{"compound": "F⁻ attack on a B(OH)2-NHSiH3 cluster representing SiBN with B–N bond rupture in aqueous medium", "system": "3 extra explicit H2O, [etchant] = 1 M, associative pathway", "method": "ωB97M-V/C-PCM//B3LYP-D4", "remark": "this method missed its lab check; in ωB97M-V/SMD it lies below a neighboring minimum, so is no barrier from that side", "Gibbs energy ΔG of transition state 2 (transfer of hydrogen) relative to the infinitely separated reactants at 25 °C [kJ/mol]": 61.0}
{"compound": "the aqueous cleavage of the Si-N bond of Si(NH2)3-NH2 (a cluster model of silicon nitride) by HF with acetic acid", "system": "3 further explicit waters, etchant at 1 mol/L, its parts already together, associative path", "method": "r2SCAN-D4/SMD//B3LYP-D4", "remark": "this method missed its lab check; in ωB97M-V/SMD it lies below a neighboring minimum, so is no barrier from that side", "Gibbs energy ΔG of transition state 2 (transfer of hydrogen) relative to the infinitely separated reactants at 25 °C [kJ/mol]": -63.3, "free-energy change at 25 °C on going from the isolated reactants to the third transition state (formation of the Si-O bond) [kJ/mol]": -48.7, "ΔG_TS4 relative to the sum of the isolated reactants (H transfer, T = 25 °C) [kJ/mol]": -65.6}
{"compound": "cleavage of the Si–N bond of the silicon nitride cluster model Si(NH2)3-NHSiH3 by HF in aqueous solution", "system": "3 extra explicit H2O, [etchant] = 1 M, associative pathway", "method": "PBE0-D3(BJ)/SMD//B3LYP-D4", "remark": "this method missed its lab check; in ωB97M-V/SMD it lies below a neighboring minimum, so is no barrier from that side", "Gibbs energy ΔG of transition state 2 (transfer of hydrogen) relative to the infinitely separated reactants at 25 °C [kJ/mol]": 0.1, "relative Gibbs energy of TS4 (Si-N bond breaking, 25 °C, separated reactants set to zero) [kJ/mol]": -6.8}
{"compound": "acidic B–N hydrolysis (cluster: B(OH)2-NHSiH3, model for: SiBN, etchant: aq. H3O⁺)", "system": "3 extra explicit H2O, [etchant] = 1 M, associative pathway", "method": "DLPNO-CCSD(T)/CBS//B3LYP-D4 plus ωB97M-V/SMD solvation", "remark": "this method missed its lab check; in ωB97M-V/SMD it lies below a neighboring minimum, so is no barrier from that side", "Gibbs energy ΔG of transition state 2 (transfer of hydrogen) relative to the infinitely separated reactants at 25 °C [kJ/mol]": 31.4}
{"compound": "the aqueous cleavage of the Si-O bond of Si(OH)-O at a corner of the cube Si8O12, whose other corners bear H (a cluster model of SiO2) by HF with H3O⁺", "system": "3 further explicit waters, etchant at 1 mol/L, its parts already together, associative path", "method": "LC-ωPBE-D3(BJ)/SMD//B3LYP-D4", "remark": "this method missed its lab check; in ωB97M-V/SMD it lies below a neighboring minimum, so is no barrier from that side", "Gibbs energy ΔG of transition state 2 (transfer of hydrogen) relative to the infinitely separated reactants at 25 °C [kJ/mol]": 40.9}
{"compound": "aqueous cleavage of the Si-O bond of Si(OH)3-OAl(OH)3⁻ (a cluster model of a silicate of Al) by water (helped by H3PO4)", "system": "3 extra explicit H2O, [etchant] = 1 M, associative pathway", "method": "LC-ωPBE-D3(BJ)/SMD//B3LYP-D4", "remark": "this method missed its lab check; in ωB97M-V/SMD it lies below a neighboring minimum, so is no barrier from that side; includes the metal's uptake of water; the metal may hold too few waters; forms with a further bridge, which can be much lower, were left out", "Gibbs energy ΔG of transition state 2 (transfer of hydrogen) relative to the infinitely separated reactants at 25 °C [kJ/mol]": 49.7}
{"compound": "water attack on cluster-modeled SiGe (SiH(GeH3)(OH)-GeH3) with Si-Ge bond rupture in aqueous solution", "system": "adduct-free direct route in pure H₂O, 3 explicit waters in addition to the reactants", "method": "PBE0-D3(BJ)/SMD//B3LYP-D4", "remark": "this method missed its lab check; in ωB97M-V/SMD it lies below a neighboring minimum, so is no barrier from that side", "Gibbs energy ΔG of transition state 2 (transfer of hydrogen) relative to the infinitely separated reactants at 25 °C [kJ/mol]": 57.7}
{"compound": "HF-induced splitting of SiH3-SnH3 (SiGeSn model cluster) at its Si–Sn bond under aqueous conditions", "system": "3 extra explicit H2O, [etchant] = 1 M, associative pathway", "method": "LC-ωPBE-D3(BJ)/SMD//B3LYP-D4", "remark": "this method missed its lab check; no saddle was found, so a constrained structure stands in for it", "free energy of the second transition state (Si–Sn bond breaking) relative to the isolated reactants at 25 °C [kJ/mol]": 101.7}
{"compound": "hydrolysis of SiF3–OSiH3 (a cluster mimicking SiO2) at the Si–O bond promoted by H3PO4(aq)", "system": "3 extra explicit H2O, [etchant] = 1 M, associative pathway", "method": "PBE0-D3(BJ)/SMD//B3LYP-D4", "remark": "this method missed its lab check; in ωB97M-V/SMD it lies below a neighboring minimum, so is no barrier from that side", "Gibbs energy ΔG of transition state 2 (transfer of hydrogen) relative to the infinitely separated reactants at 25 °C [kJ/mol]": 15.8, "Gibbs free energy of TS3 (H transfer) relative to the separated reactants at 25 °C [kJ/mol]": 21.6}
{"compound": "reaction of the OH⁻ anion with GeH(SiH3)F–SiH3 (model compound for SiGe) that cleaves the Ge–Si linkage in water", "system": "3 extra explicit H2O, [etchant] = 1 M, associative pathway", "method": "ωB97M-V/SMD//B3LYP-D4", "remark": "this method missed its lab check; no saddle was found, so a constrained structure stands in for it", "Gibbs energy of the second transition state relative to the separated reactants (Ge-O forms and Ge-Si breaks, 25 °C) [kJ/mol]": 142.5}
{"compound": "the aqueous cleavage of the Ge-H bond of GeH3-H by OH⁻", "system": "3 further explicit waters, etchant at 1 mol/L, associative path", "method": "ωB97M-V/C-PCM//B3LYP-D4", "remark": "this method missed its lab check; no saddle was found, so a constrained structure stands in for it", "free energy of the second transition state (Ge–H bond breaking) relative to the isolated reactants at 25 °C [kJ/mol]": 116.2}
{"compound": "hydrolysis of Ga(OH)2(H2O)–PH2 (a cluster mimicking GaP) at the Ga–P bond promoted by NH3(aq)", "system": "reactants plus 3 explicit H2O, etchant conc. 1 M, hydrolysis route", "method": "PBE0-D3(BJ)/SMD//B3LYP-D4", "remark": "this method missed its lab check; in ωB97M-V/SMD it lies below a neighboring minimum, so is no barrier from that side; includes the metal's uptake of water; the metal may hold too few waters", "ΔG_TS2 (Ga-P breaking + H transfer, T = 25 °C, relative to the free reactants) [kJ/mol]": 7.1}
{"compound": "Hf–O bond cleavage by H3PO4 in the hafnium silicate cluster model Hf(OH)3-OSi(OH)3 in aqueous solution", "system": "3 additional explicit water molecules, 1 M etchant, pathway in which the metal first binds the incoming group", "method": "LC-ωPBE-D3(BJ)/SMD//B3LYP-D4", "remark": "this method missed its lab check; in ωB97M-V/SMD it lies below a neighboring minimum, so is no barrier from that side; includes the metal's uptake of water; the metal may hold too few waters; forms with a further bridge, which can be much lower, were left out", "Gibbs energy ΔG of transition state 2 (transfer of hydrogen) relative to the infinitely separated reactants at 25 °C [kJ/mol]": -69.1}
{"compound": "breaking of the Si-N bond by F⁻(aq) in silicon nitride modeled as the cluster Si(OH)3-NH2", "system": "no further explicit waters, etchant at 1 mol/L, associative path", "method": "r2SCAN-D4/SMD//B3LYP-D4", "remark": "this method missed its lab check; in ωB97M-V/SMD it lies below a neighboring minimum, so is no barrier from that side; with so few waters the separated reactants lie too high, so the etchant seems too reactive", "free energy of the second transition state (Si–N bond breaking) relative to the isolated reactants at 25 °C [kJ/mol]": -30.0}
{"compound": "H3PO4-promoted Si–N hydrolysis of the silicon nitride model cluster SiH(OH)2-NHSiH3 in water", "system": "3 extra explicit H2O, [etchant] = 1 M, associative pathway", "method": "LC-ωPBE-D3(BJ)/SMD//B3LYP-D4", "remark": "this method missed its lab check; in ωB97M-V/SMD it lies below a neighboring minimum, so is no barrier from that side", "Gibbs energy ΔG of transition state 2 (transfer of hydrogen) relative to the infinitely separated reactants at 25 °C [kJ/mol]": 12.4}
{"compound": "Ge-H scission by OH⁻ (aq., GeH(SiH3)F-H cluster for SiGe)", "system": "3 extra explicit H2O, [etchant] = 1 M, associative pathway", "method": "ωB97M-V/SMD//B3LYP-D4", "remark": "this method missed its lab check; no saddle was found, so a constrained structure stands in for it; in ωB97M-V/SMD it lies below a neighboring minimum, so is no barrier from that side", "free energy of the second transition state (Ge–H bond breaking) relative to the isolated reactants at 25 °C [kJ/mol]": 85.1}
{"compound": "Si(OSiH3)2(GeH3)-GeH3 + OH⁻(aq) (Si–Ge cleavage, cluster model of SiGe under native oxide)", "system": "3 extra explicit H2O, [etchant] = 1 M, associative pathway", "method": "ωB97M-V/SMD//B3LYP-D4", "remark": "this method missed its lab check; in ωB97M-V/SMD it lies below a neighboring minimum, so is no barrier from that side", "free energy of the second transition state (Si–Ge bond breaking) relative to the isolated reactants at 25 °C [kJ/mol]": -5.9}
{"compound": "aqueous cleavage of the Si-P bond of SiH2(OH)-PH2 (a cluster model of phosphorus-doped silicon) by HF", "system": "3 extra explicit H2O, [etchant] = 1 M, associative pathway", "method": "DLPNO-CCSD(T)/CBS//B3LYP-D4 plus ωB97M-V/SMD solvation", "remark": "this method missed its lab check; in ωB97M-V/SMD it lies below a neighboring minimum, so is no barrier from that side", "ΔG_TS2 (Si-P breaking + H transfer, T = 25 °C, relative to the free reactants) [kJ/mol]": 58.1}
{"compound": "the aqueous cleavage of the Si-O bond of Si(OSi(OH)3)F2-OSi(OH)3 (a cluster model of SiO2) by water", "system": "3 further explicit waters, in pure water, associative path", "method": "PBE0-D3(BJ)/SMD//B3LYP-D4", "remark": "this method missed its lab check; in ωB97M-V/SMD it lies below a neighboring minimum, so is no barrier from that side", "Gibbs energy ΔG of transition state 2 (transfer of hydrogen) relative to the infinitely separated reactants at 25 °C [kJ/mol]": 20.9}
{"compound": "combined attack of HF and H3O⁺ on a Si(CH3)(NH2)2-NHSiH3 cluster representing SiCN with Si–N bond rupture in aqueous medium", "system": "associative reaction path, 1 M etchant as a preformed complex, 3 added explicit waters", "method": "ωB97M-V/C-PCM//B3LYP-D4", "remark": "this method missed its lab check; in ωB97M-V/SMD it lies below a neighboring minimum, so is no barrier from that side", "G_rel of the 2nd TS (2 H transfers, T = 25 °C, zero at isolated reactants) [kJ/mol]": -56.4, "Gibbs free energy of TS3 (H transfer) relative to the separated reactants at 25 °C [kJ/mol]": -56.4}
{"compound": "aqueous cleavage of the Si-N bond of Si(OSi(OH)3)(OH)2-NHSiH3 (a cluster model of nitride with silica on it) by water", "system": "pure water, 3 explicit water molecules added, via the associative pathway", "method": "r2SCAN-D4/SMD//B3LYP-D4", "remark": "this method missed its lab check; in ωB97M-V/SMD it lies below a neighboring minimum, so is no barrier from that side", "G_rel of the 2nd TS (2 H transfers, T = 25 °C, zero at isolated reactants) [kJ/mol]": 44.9}
{"compound": "the aqueous cleavage of the Si-C bond of Si(CH3)3-CH3 (a cluster model of a low-k organosilicate) by water", "system": "3 further explicit waters, in pure water, dissociative path", "method": "r2SCAN-D4/SMD//B3LYP-D4", "remark": "this method missed its lab check; no saddle was found, so a constrained structure stands in for it", "Gibbs free energy of TS2 (Si–O bond formation with H transfer) relative to the separated reactants at 25 °C [kJ/mol]": 200.1}
{"compound": "the aqueous cleavage of the Si-Si bond of SiH2(SiH3)-SiH3 (a cluster model of silicon) by HF2⁻", "system": "3 further explicit waters, etchant at 1 mol/L, associative path", "method": "r2SCAN-D4/SMD//B3LYP-D4", "remark": "this method missed its lab check; no saddle was found, so a constrained structure stands in for it", "Gibbs free energy ΔG at 25 °C of the second transition state, in which the Si–Si bond breaks, referenced to infinitely separated reactants [kJ/mol]": 108.8}
{"compound": "aqueous-phase reaction of the HF2⁻ anion with the cyclic silicon nitride cluster Si(NH2)2NH(SiH2NH)2 that breaks the Si–N bond of Si(NH2)2-NH", "system": "3 extra explicit H2O, [etchant] = 1 M, associative pathway", "method": "ωB97M-V/SMD//B3LYP-D4", "remark": "this method missed its lab check; in ωB97M-V/SMD it lies below a neighboring minimum, so is no barrier from that side", "Gibbs energy ΔG of transition state 2 (transfer of hydrogen) relative to the infinitely separated reactants at 25 °C [kJ/mol]": 39.7, "Gibbs free energy of TS3 (H transfer) relative to the separated reactants at 25 °C [kJ/mol]": 41.2}